the gas-phase silylation NbCl5 + SiH2Cl2 → Nb(SiHCl2)Cl4 + HCl by ωB97X-D3(BJ) => distance between the newly bonded Nb and Si atoms in the first product 2.55 Å, Mayer bond order (MBO) of the newly formed Nb–Si bond in the first product 0.91, partial atomic charge (Hirshfeld) on Nb in product 1 0.60 e, d(H–Cl) of the new bond in the second product 1.28 Å, H–Cl Mayer bond order in the second product (new bond) 0.99